Simulation summary

* wurtzite aluminum nitride (#186): GLLB-SC mh* (harmonic average over directions) 0.741 m0
* rhombohedral Mg2SSe (#160): PBEsol+D3 (remark: doubtful) mh* (harmonic average over directions) 0.569 m0
* monoclinic CdMg3Se4 (#8): WC mh* (harmonic average over directions) 0.432 m0
* orthorhombic Ga2PAs (#31): GGA-PBE mh* (harmonic average over directions) 0.124 m0
* Sc2GaN3 (Immm): WC mh* (harmonic average over directions) 0.423 m0
* monoclinic GaAlAsP (#6), superlattice with a 1 + 1 repeat: GGA-PBEsol mh* (harmonic average over directions) 0.237 m0
* orthorhombic KLaHfTiO6 (#25), superlattice with a 2 + 2 repeat: GGA-PBEsol (remark: doubtful) mh* (harmonic average over directions) 1.786 m0
* orthorhombic Ca2SrMgSi2 (#26), superlattice with a 1 + 1 repeat: optB88-vdW (remark: doubtful: the gap is so narrow that the bands may be inverted) mh* (harmonic average over directions) 0.308 m0
* monoclinic Mg3Zn3SSe5 (#8), superlattice with a 1 + 1 repeat: GGA-PBE mh* (harmonic average over directions) 0.363 m0
* monoclinic Sn2Pb2SSe3 (#6), superlattice with a 2 + 2 repeat: GGA-PBE mh* (harmonic average over directions) 0.190 m0
* BaSrO4 (P4/mmm), 1 + 1 superlattice: PW91 mh* (harmonic average over directions) 2.630 m0
* monoclinic NaLiSb2Se4 (#11), superlattice with a 2 + 2 repeat: GGA-PBE mh* (harmonic average over directions) 0.403 m0